Computed values

zinc-blende InP, Si_In center, 1 in 16
functional: PET-MAD-S 1.6+D3(BJ) (machine-learned potential)
substitution energy E_sub: 0.61 eV

Ge2CSi7 [P1, triclinic], Al_Ge center (site 2 of 2), 1 in 8
functional: BLYP
remark: doubtful: it includes the strain energy of another functional's geometry
substitution energy E_sub: 0.18 eV